Compound	Symmetry	System	Method	Remark	Result
WHfC	P31m	-	PET-OMAD-S (machine-learned potential)	-	bulk modulus 243 GPa
RhNa2F6	P-31m	neutral Na interstitial (Na_{i}), 27-atom supercell	r2SCAN	-	net spin moment of the cell 2 μB; largest spin moment on one atom 0.487 μB
Ag3La5	P4/mmm	-	MACE-MPA-0 (machine-learned potential)	-	shear modulus (Hill average) 15.86 GPa; Young's modulus (Hill average) 41.27 GPa; elastic constant C11 54.52 GPa; elastic constant C12 30.74 GPa; elastic constant C13 25.93 GPa; elastic constant C33 41.67 GPa
Al2AuZr2	C2/m	Pd-for-Au substitution (Pd_{Au}), x_Pd = 25%	mBEEF	-	density of states within about 0.4 eV of the Fermi level 0.634 states/eV per atom
SrHOI	P63mc	S-for-I substitution (S_{I}), 1 in every 8 substituted	HSE06+SOC	-	calculated widest gap near the Fermi level 3.695 eV; calculated gap between filled and empty levels 0.000 eV; net spin moment of the cell 0.994 μB; largest spin moment on one atom 0.497 μB; largest orbital moment on one atom, in size 0.016 μB
ordered Hg0.125Zn0.875S	Cm	-	HSE06	-	calculated widest gap near the Fermi level 2.601 eV; calculated gap between filled and empty levels 2.601 eV
ZrCo2Si2	I4/mmm	-	r2SCAN	-	density of states within about 0.4 eV of the Fermi level 0.495 states/eV per atom; shear modulus (Hill average) 126.3 GPa; Young's modulus (Hill average) 312.9 GPa; elastic constant C11 346.3 GPa; elastic constant C12 128.4 GPa; elastic constant C13 122.4 GPa
Sc3Co2In4	P-6	Rh substituting for Co (6-fold site), 1 in 6	r2SCAN+rVV10	-	density of states within about 0.4 eV of the Fermi level 0.461 states/eV per atom; spin polarisation near the Fermi level -8.21 %; net spin moment of the cell 1.575 μB; largest spin moment on one atom 1.056 μB
AgYS2	P2/m	-	PBEsol	-	electron effective mass 0.57 m_e
Ga6ScLa	P4/mmm	In-for-Ga substitution (In_{Ga}) (next to 8 Ga and 4 La), 1 in every 24 substituted	r2SCAN	-	lattice constant a 4.313 Å; lattice constant c 8.488 Å; mean distance from the doped site to its 12 nearest neighbours 3.159 Å; change in volume per atom 1.160 %
Co2NiSe4	C2/m	-	optPBE-vdW	-	density of states within about 0.2 eV of the Fermi level 0.609 states/eV per atom
Y2La3 (0001)	R-3m	14.6-Å-thick slab	PBEsol	-	calculated band gap 0.00 eV
barium disilicide (BaSi2)	P6/mmm	(10-11) slab, 11.6-Å-thick slab	r2SCAN+SOC	doubtful	density of states within about 0.2 eV of the Fermi level 0.412 states/eV per atom
BiNiIn	F-43m	-	r2SCAN	-	volume 21.7 Å³/atom
MoW2ZrS8	Pmm2	-	r2SCAN+D3(BJ)	-	lattice constant a 3.246 Å; lattice constant b 12.26 Å; lattice constant c 5.687 Å; density 5.953 g/cm³; mean distance to the nearest neighbour 2.425 Å; mean distance from S to its 3 nearest neighbours 2.446 Å
GaPtSc	Pnma	Zr-for-Sc substitution (Zr_{Sc}), 1 in every 8 substituted	r2SCAN	doubtful: the k-mesh, or the interpolation on it, may be too coarse	lattice constant a 6.402 Å